| formula | symmetry | system | theory | remark | result |
|---|---|---|---|---|---|
| InGaTe2 | - | ultrathin sheet | PET-MAD-S 1.6+D3(BJ) (machine-learned potential) | - | lowest ω_opt(Γ) (< 0 if imaginary) 36.69 cm^-1 |
| PdNiZn2 | P4/mmm | - | PBE | without LO-TO splitting | top zone-centre optical mode 215 cm^-1 |
| trigonal Hg2Ag4Cl5Br | P3m1, trigonal | lattice parameters set to Au2Ag4Cl5Br values | PBE | doubtful: the gap is so narrow that the bands may be inverted | direction-averaged hole mass mh (harmonic mean) 1.363 mₑ |
| cubic Mn4Te3Se | Pm-3m, cubic | lattice parameters set to Ca4Te3Se values | PBEsol | - | DOS within ~0.2 eV of EF 0.230 states/eV per atom; near-EF spin polarization 59.26 %; largest single-site spin moment (m_max) 4.352 μ_B |
| GaAl2N3 | Pm | -0.5% uniaxial strain along [010] | PBE | - | cell volume per atom 11.0 A^3/atom |
| monoclinic Co3Sn3Si | Cm, monoclinic | (001) plane strained biaxially by -1% | r2SCAN | - | longest Co bond length in the first coordination shell 3.057 Å; lattice strain perpendicular to the (001) planes 1.425 % |
| monoclinic Sn2GeSi3N8 | Pm, monoclinic | -2.4% axial strain in the [001] direction | PBE | - | energy difference ΔE with respect to the unstrained lattice 4.071 meV per atom; longitudinal stress in uniaxial tension (+) or compression (−) -3.829 GPa |
| Ni2AsBr | P-6m2 | at 5 GPa | PBE | - | DOS within ~0.2 eV of EF 0.716 states/eV per atom; mean Fermi speed 3.212 10⁵ m/s |